First-principles data

Within harmonic transition-state theory on RPBE//rev-vdW-DF2, the reaction cyclo[C(CH3)CH2CH2CHCH]* → MeCpH* + H* on Ru(0001) (MeCpH: 1-methylcyclopentadiene) is found to have a log10 of the forward rate constant in s⁻¹ (200 °C) of 10.1, a log10 of the forward rate constant in s⁻¹ (300 °C) of 10.7, a log10 of the forward rate constant in s⁻¹ (400 °C) of 11.1 and a log10 of the backward rate constant in s⁻¹ (300 °C, per site at unit coverages) of 6.3.
the reaction Al(acac)(CH3)2* → Al(CH3)2* + acac* on Mo(111) (acac: acetylacetonate) was studied in harmonic transition-state theory on optB88-vdW//rev-vdW-DF2 (remark: the same calculation in rev-vdW-DF2 missed its lab check on barriers; the barrier may be far too high, as the path may not begin at the reactant's lowest pose), where its log10 of the forward rate constant in s⁻¹ (200 °C) equals 8.1, its log10 of the forward rate constant in s⁻¹ (300 °C) equals 8.9, its log10 of the forward rate constant in s⁻¹ (400 °C) equals 9.5, its log10 of the backward rate constant in s⁻¹ (300 °C, per site at unit coverages) equals 6.2 and its log10 of the reaction probability per collision from the gas (300 °C) equals 0.0.